{"compound": "BaZnSbH", "space_group": "P3m1, no. 156", "method": "MACE-MPA-0+D3(BJ) (machine-learned potential)", "atomic volume [Å³/atom]": 22.6}